DFT results

PaNp₄S₁₀ (space group I4/m) by DFT (r2SCAN) → N(EF) including spin-orbit coupling 0.36 per eV per atom
Rb₂TlVOF₅ (space group I4mm) by hybrid DFT (HSE06) → calculated direct gap Eg^dir 4.21 eV, calculated Eg^SOC 4.19 eV
Y₂S₂BrCl (space group Pmm2) by r2SCAN+rVV10 → unsigned quadrupole coupling constant (QCC) of Cl 7.15 MHz, maximum chlorine nuclear quadrupole resonance (NQR) frequency 3.93 MHz
WSb₂S (space group C2/m) by DFT (r2SCAN) → shortest W–S distance 2.38 Å, distance between nearest antimony atoms 2.85 Å
RbInTe (space group Cmcm) by r2SCAN+rVV10 → principal EFG component Vzz at the Rb site 1.76 ×10²¹ V/m², ηQ(Rb) 0.86, unsigned quadrupole coupling constant (QCC) of Rb 5.69 MHz, maximum rubidium nuclear quadrupole resonance (NQR) frequency 3.18 MHz, principal EFG component Vzz at the In site -14.9 ×10²¹ V/m², ηQ(In) 0.59
Tl3MnIn3Br8 (space group R-3m) by r2SCAN+U+rVV10 → ΔEf -0.86 eV/atom
Ba₄Sb₃ (space group I4̄3d) by r2SCAN+rVV10 (remark: metallic, and in good metals electrons carry most of the heat) → ratio of bulk to shear moduli (K/G) 1.98, compressional wave velocity 3.10 km s⁻¹, transverse wave speed cT 1.71 km s⁻¹, average sound velocity 1.90 km s⁻¹, Debye temperature 165 K, minimum lattice thermal conductivity 0.31 W/mK
K₂Hg₃Si₂S₈ (space group C2) by r2SCAN+rVV10 → conduction-band density-of-states effective mass 0.50 m_0, effective DOS Nc (T = 300 K) 8.9e+18 cm^-3, E_CB2 − E_CB1 0.58 eV, hole eff. mass 0.81 m_0, DOS effective mass m*_DOS (holes) 0.81 m_0, effective density of states in the valence band at 300 K 1.8e+19 cm^-3